Computed values

Within SOGGA11, Mo2CuAl (P4/mmm) (on the lattice of Ti2CuAl) (remark: without LO-TO splitting) is found to have a highest zone-center phonon frequency of 285 cm⁻¹.

Within PBEsol, cubic Au (#229) is found to have a density of states within about 0.4 eV of the Fermi level of 0.279 states/eV per atom, a Drude plasma energy (mean over directions) of 9.205 eV and a resistivity times mean free path, ρλ (mean over directions) of 8.193 10⁻¹⁶ Ω m². Measurements on Au (Fm-3m) find a plasma energy of 9.03 eV.

tetragonal BaCaFSb (#129) was studied in BEEF-vdW, where its lowest optical phonon at the zone centre (negative if imaginary) equals 38.13 cm⁻¹.

Within PBEsol, Mg2Sc2Ag3Zn (P-4m2) is found to have a formation energy of -0.30 eV per atom.